DFT (r2SCAN) gives LaMg2Co (space group Cmcm) a heat of formation of 0.0 eV per atom. DFT (r2SCAN) gives Mg3Au4Sn (space group Im-3m) a mean Bader charge on magnesium atoms of 1.62 e, a mean Bader charge on gold atoms of -1.39 e and a mean Bader charge on tin atoms of 0.68 e.